Simulation summary

Pb₄SSe₂Te (No. 156) by PET-OMAD-S (machine-learned potential) -> energy of formation -0.3 eV per atom
CGa₂O (No. 156) by LAK (remark: doubtful: it includes the strain energy of another functional's geometry) -> energy of formation -0.6 eV per atom